monoclinic (P21/c) HfO₂ with Al on 3.12% of cation sites and H on 1.56% of anion sites, zero stress, one Hf₃₁AlO₆₃H special quasirandom structure (SQS)
functional: r2SCAN
mean static permittivity (at fixed strain): 17.3
lowest principal static permittivity (at fixed strain): 14.3
middle principal static permittivity (at fixed strain): 18.0
highest principal static permittivity (at fixed strain): 19.5

Hf₀.₅Zr₀.₅O₂:(Y,F) in the polar Pca2₁ phase, 12.5% cation-site Y and 6.25% anion-site F, zero stress, one Hf₁₄Zr₁₄Y₄O₆₀F₄ special quasirandom structure (SQS)
functional: PBEsol
mean static permittivity (at fixed strain): 23.1
static permittivity along the long axis a (at fixed strain): 20.2
static permittivity along b (at fixed strain): 24.3
static permittivity along the polar axis c (at fixed strain): 24.8

HfO₂:Lu (6.25 cat%) in the monoclinic P21/c phase with compensating V_O on 1.56% of sites, epitaxially strained to the (001) plane of the polar phase at +2% biaxial strain, in its own lowest-energy orientation, single Hf₃₀Lu₂O₆₃ SQS
functional: r²SCAN+rVV10
remark: not checked against measurements
mean static permittivity (at fixed strain): 16.9
static permittivity normal to the film (at fixed strain, with its long axis in the film's plane and its twofold axis in the film's plane): 19.1
mean optical permittivity: 4.51
lowest principal static permittivity (at fixed strain): 14.4
middle principal static permittivity (at fixed strain): 17.3
highest principal static permittivity (at fixed strain): 19.2

rock-salt MgO with 1 Sc for Mg and 1 Li for Mg in 16 formula units, lowest arrangement found, stress-free, space group I4/mmm, pseudocubic axes a ≤ b ≤ c, single domain at 0 K and fixed strain
functional: LDA
remark: the same calculation in r2SCAN+rVV10 missed its lab check; r2SCAN+rVV10 misses the rise in permittivity seen in real (Be,Mg)O films
mean static permittivity: 10.7
static permittivity along a: 10.6
static permittivity along b: 10.6
static permittivity along c: 10.8

perovskite BaZrO3 with 1 Ta for Zr and 1 N for O in 8 formula units, lowest arrangement found, stress-free, space group P4, pseudocubic axes a ≤ b ≤ c, single domain at 0 K and fixed strain
functional: LDA
remark: the same calculation in r2SCAN+rVV10 missed its lab check
mean static permittivity: 53.0
static permittivity along a: 55.6
static permittivity along b: 55.6
static permittivity along c: 47.9

Ca/Nb co-substituted ZrO₂ (monoclinic, P21/c) with cation fractions of 6.25% and 12.5%, respectively, zero stress, one Zr₂₆Nb₄Ca₂O₆₄ special quasirandom structure (SQS)
functional: r2SCAN
mean static permittivity (at fixed strain): 21.5
lowest principal static permittivity (at fixed strain): 17.3
middle principal static permittivity (at fixed strain): 22.5
highest principal static permittivity (at fixed strain): 24.7

P21/c polymorph of ZrO₂ with an overall cation-site Al occupancy of 12.5%, a compensating O-site vacancy fraction of 3.12% and the dopants ordered to fill contiguous cation planes one at a time, perpendicular to the polar polymorph's c axis, relaxed lattice, Zr₂₈Al₄O₆₂ simulation cell
functional: r2SCAN
remark: the monoclinic phase is strongly distorted
mean static permittivity (at fixed strain): 19.3
lowest principal static permittivity (at fixed strain): 16.5
middle principal static permittivity (at fixed strain): 19.1
highest principal static permittivity (at fixed strain): 22.3

monoclinic (P21/c) Hf0.5Zr0.5O2 with Ga on 3.12% of the cation sites and P on 3.12% of the cation sites, stress-free, one quasi-random Hf15Zr15GaPO64 cell
functional: HSE06
mean static permittivity (at fixed strain): 18.4
lowest principal static permittivity (at fixed strain): 15.6
middle principal static permittivity (at fixed strain): 18.9
highest principal static permittivity (at fixed strain): 20.7

monoclinic (P21/c) HfO2 with Y on 9.38% of the cation sites and V on 9.38% of the cation sites, stress-free, one quasi-random Hf26Y3V3O64 cell
functional: PBEsol
mean static permittivity (at fixed strain): 22.7
lowest principal static permittivity (at fixed strain): 17.8
middle principal static permittivity (at fixed strain): 24.1
highest principal static permittivity (at fixed strain): 26.3

(Mg, Nb) co-doped BaZrO₃ perovskite (1 Mg and 2 Nb on Zr sites per 8 f.u.), lowest-energy arrangement found, stress-free, space group P4/m, pseudocubic axes with a ≤ b ≤ c, single domain at 0 K, clamped strain
functional: r²SCAN+rVV10 with PBEsol's Born charges and ε∞
remark: this method missed its lab check; its symmetry isn't settled
mean static permittivity: 62.3
static permittivity along a: 63.6
static permittivity along b: 61.6
static permittivity along c: 61.6